| crystal | symmetry | system | method | remark | surface energy [J/m²] |
|---|---|---|---|---|---|
| MnMoF<sub>5</sub> (manganese molybdenum fluoride) | C2/c, monoclinic | (110) slab | r2SCAN+U | - | 0.50 |
| La<sub>3</sub>Mg<sub>6</sub>Sb<sub>7</sub>O<sub>28</sub> | P-1, triclinic | (001) slab | r2SCAN | may be polar | 1.53 |
| Hf<sub>3</sub>Co<sub>2</sub>Pd<sub>13</sub>Sn<sub>2</sub> intermetallic | C2/m, monoclinic | (100) slab | PBEsol | - | 1.85 |
| PdAg2S | Cmcm | (010) surface | r2SCAN+rVV10 | - | 0.99 |
| Ni<sub>3</sub>CdZn<sub>4</sub> intermetallic | I-42m, tetragonal | (312) slab, spin-restricted | r2SCAN+rVV10 | perhaps lowered by a distortion | 0.32 |
| PbZr<sub>2</sub>O<sub>2</sub> (lead zirconium oxide) | I4/mmm, tetragonal | (001) slab | r2SCAN | - | 1.18 |
| Be<sub>2</sub>Sc<sub>2</sub>CO<sub>3</sub> | P2<sub>1</sub>, monoclinic | (100) slab | r2SCAN | - | 0.88 |
| Tl<sub>2</sub>Re<sub>3</sub>Cl<sub>18</sub> (thallium rhenium chloride) | P1, triclinic | (001) slab | r2SCAN+rVV10 | - | 0.11 |
| ZrTi3Mn4Fe4 | P-4m2 | (101) surface | r2SCAN | - | 2.46 |
| CsRb<sub>2</sub>TlAt<sub>4</sub> | Pmm2, orthorhombic | (113) slab | r2SCAN+rVV10 | perhaps lowered by a distortion | 0.20 |
| BeAl<sub>2</sub>SiN<sub>4</sub> | Pmn2<sub>1</sub>, orthorhombic | (110) slab | r2SCAN | - | 2.15 |
| Cr2Se2S | P21/m | (10-1) surface | r2SCAN+rVV10 | - | 0.47 |
| LuMnAsTe | P4/nmm, tetragonal | (001) slab | r2SCAN+rVV10 | - | 0.53 |
| MgB<sub>12</sub>H<sub>9</sub> | P-3m1, trigonal | (10-11) slab | r2SCAN | - | 0.70 |
| FeCo<sub>3</sub>Ni<sub>3</sub>B<sub>3</sub> (iron cobalt nickel boride) | P6<sub>3</sub>mc, hexagonal | (0001) slab | PBEsol | - | 2.79 |
| VNi<sub>9</sub>In<sub>2</sub> intermetallic | P4/mmm, tetragonal | (001) slab | r2SCAN | - | 1.54 |
| SbC2N2F5 | Cmcm | (021) surface | r2SCAN+rVV10 | - | 0.16 |
| Al8Fe4Ho | I4/mmm, No. 139 | (211) face | r2SCAN | - | 1.91 |
| aeschynite-type DyCrWO<sub>6</sub> | - | (010) slab | r2SCAN+U | - | 1.44 |
| full-Heusler Sr<sub>2</sub>AuBi | - | (110) slab | r2SCAN+rVV10 | - | 0.67 |
| Ni5Si | Cmmm | (131) surface | r2SCAN | - | 2.05 |
| TiVN2 | Pmmn | (010) surface | r2SCAN | - | 1.46 |
| GaTi<sub>4</sub>SbO<sub>12</sub> | Immm, orthorhombic | (010) slab | r2SCAN | - | 1.06 |
| strontianite (SrCO3) | Pnma | (201) surface | r2SCAN | - | 0.59 |
| V<sub>9</sub>Mn<sub>12</sub>InGa<sub>2</sub> intermetallic | I4/mmm, tetragonal | (100) slab | r2SCAN | - | 1.89 |
| RbFeMoO5 | P21 | (001) surface | r2SCAN | - | 0.14 |
| V<sub>4</sub>Rh intermetallic | C2/m, monoclinic | (31-1) slab | r2SCAN | - | 3.04 |
| V<sub>3</sub>Co<sub>2</sub>NiSi<sub>3</sub> (vanadium cobalt nickel silicide) | Amm2, orthorhombic | (102) slab | r2SCAN | - | 2.39 |
| CaMgZr<sub>2</sub>N<sub>4</sub> (calcium magnesium zirconium nitride) | R-3m, rhombohedral | (01-15) slab | r2SCAN | - | 1.48 |
| Ge3N4 | Fddd | (100) surface | r2SCAN | - | 1.24 |
| NaCdBi intermetallic | Pnma, orthorhombic | (201) slab | r2SCAN+rVV10 | - | 0.44 |
| Ho<sub>2</sub>Rh<sub>3</sub>Ge<sub>5</sub> (holmium rhodium germanide) | Ibam, orthorhombic | (021) slab | r2SCAN | - | 1.31 |